Simulation summary

compound	system	theory	shortest Hg–O bond distance to the ligand's carboxyl O [Å]	d_max(Hg–O_carboxyl) [Å]	shortest Hg–OH2 bond length [Å]	largest Hg–Ow bond distance [Å]
aqueous [Hg(C2O4)2(H2O)2]²⁻ ion	distorted square pyramidal, singlet, ligand bound by 3 carboxyl O; ligand, in any protonation state: oxalate	B3LYP-D4/C-PCM with no outer waters	2.149	2.394	2.591	2.688